First-principles data

r2SCAN gives the Co_Ni^{0} defect (next to 4 Co and 8 Ni) in tetragonal Ni3PtCo [I4mm, no. 107] (25 atoms/cell) a density of states within about 0.4 eV of the Fermi energy of 1.069 states/eV per atom, a spin polarization near the Fermi level of -68.88 %, a net magnetic moment of the simulation cell (spin only) of 23.69 μ_B and a maximum spin magnetic moment on a single atom of 2.070 μ_B. HSE06 predicts that the Pd_In^{0} defect (next to 6 In, 4 Ir and 4 Pd) in tetragonal In4Pd3Ir [P4/mmm, no. 123] (32 atoms/cell) has a density of states within about 0.4 eV of the Fermi energy of 0.284 states/eV per atom. HISS predicts that tetragonal Ni8MoV [P4/m, no. 83] has a density of states within about 0.4 eV of the Fermi energy of 0.521 states/eV per atom, a Hill shear modulus of 90.47 GPa, a Young's modulus (Voigt–Reuss–Hill average) of 242.1 GPa, a frequency of the highest optical mode at Γ in the computed cell of 280.1 cm-1, an energy relative to the composition-weighted average of MoNi4 and VNi4 in their I4/m forms of -0.476 meV atom⁻¹ and a Poisson's ratio (Voigt–Reuss–Hill average) of 0.338. BEEF-vdW gives a neutral O interstitial in TiTaW2 [F-43m] (32-atom cell) a density of states within about 0.4 eV of the Fermi energy of 0.972 states/eV per atom. HSE06+D3(BJ) gives the Pt_i^{0} defect in monoclinic PdPt5Se12 [C2/m, no. 12] (36 atoms/cell) a density of states within about 0.4 eV of the Fermi energy of 0.225 states/eV per atom. HSE06 gives monoclinic Mo6TaNb2 [C2/m, no. 12] a density of states within about 0.4 eV of the Fermi energy of 0.429 states/eV per atom. r2SCAN gives monoclinic Pt3YP [Pm, no. 6] a density of states within about 0.4 eV of the Fermi energy of 0.458 states/eV per atom. TM predicts that the Zr_Ta defect in orthorhombic IrTaSi [Pnma, no. 62] (1/8 substitution) has a density of states within about 0.4 eV of the Fermi energy of 0.347 states/eV per atom.